compound; symmetry; method; remark; highest phonon wavenumber at q = 0 (without LO–TO splitting) [cm⁻¹]
Ag1 Au1 Cl6 Fr2; #139; PBEsol; without LO-TO splitting; 320